[binary-encounter-Bethe (BEB) theory on G0W0 levels//ωB97X-D3(BJ)] gaseous B(OiPr)3, name: triisopropoxyborane (remark: not checked against measurements): peak position of the electron-impact ionization cross section = 78 eV
[LAK on r2SCAN geometries] amorphous In-Zn-O with In:Zn = 1:5, O atom (bonded to 4 Zn at 1.90 to 2.01 Å), undefected host, quenched structure no. 6 (remark: such values missed their lab check; a learned potential made the glass): ¹⁷O quadrupolar coupling constant C_Q = 0.91 MHz
[rev-vdW-DF2] the transition state for diffusion of H into the Si-terminated ZrSi2(021) surface, axes c < a < b, 1.6 H atoms/nm², between its most stable site on the surface and that up to 2.58 Å deep: height of H relative to the top atomic plane of the clean surface = -1.05 Å, shortest H–Si distance = 1.63 Å, shortest H–Zr distance = 2.05 Å, q_Bader(H) = -0.67 e
[RPBE-D3//r2SCAN+rVV10] HBr/α-Al2O3(1-102) adsorption system, bare surface, associative (non-dissociative) adsorption at 0.82 nm⁻² (remark: not checked against measurements; at best metastable, as a reacted form is lower in r2SCAN+rVV10): electronic adsorption energy ΔE_ads, exothermic negative = -0.51 eV
[GGA-PBEsol] bare GaN(10-10), band of the antisymmetric N-C stretch of CH3 bonded to N (mixed with the rock of CH3 bonded to N; the higher in wavenumber of 2 such; 2 modes per cell) at the reacting site after the step Hf(NMe2)4 → Hf(NMe2)3* + NMe2*, lateral cell size 1.0 nm² (remark: not checked against measurements; the product may have lower forms): integrated IR absorption intensity per cell, polarised along the surface normal = 0.4 km/mol
[r2SCAN-D4//ωB97X-D3(BJ)] product-side complex on the gas-phase ligand-exchange pathway from TiHCl3 + AlH3 to TiH2Cl2 + AlH2Cl, singlet state (remark: not checked against measurements): ΔH_298 with respect to the isolated reactants = -116.6 kJ/mol
[transition-state theory on RPBE//r2SCAN+rVV10] SiO2(101) (α-cristobalite) with a surface hydroxyl density of 4.9 nm⁻² in the form of single silanols, etch step (*O)3SiF + HF(g) + NH3(g) → (*O)2SiF2 + *OH + NH3(g) (HF breaking the Si-O back bond, with NH3 as the proton's relay), lateral cell area of 1.63 nm² (remark: r2SCAN+rVV10 missed its lab check on barriers): log10 of the rate constant (s⁻¹) from the adsorbed state at 25 °C = -11.3, log10 of the rate constant (s⁻¹) from the adsorbed state at 250 °C = -1.0, log10 of the rate constant (s⁻¹) from the adsorbed state at 600 °C = 4.5
[PBEsol on HSE06 geometries] polar orthorhombic HfO2 [Pca21, #29], aluminum substituting for hafnium next to an oxygen monovacancy, charge +2, spin 1/2, on the O site with 4 Hf at a mean 2.18 Å, about C1 symmetry, nucleus: O with 1 Al at 1.93 Å and 2 Hf at 2.32 to 2.50 Å, with the most spin (remark: the electron may be partly the host's own): isotropic part of the ¹⁷O hyperfine tensor = -26.2 MHz, ¹⁷O anisotropic HFCC A_aniso (A∥ = A_iso + 2A_aniso) = -87.6 MHz, ¹⁷O nuclear quadrupole coupling e²Qq/h = -8.58 MHz, site spin magnetisation (Voronoi-cell integration) = 0.581 electrons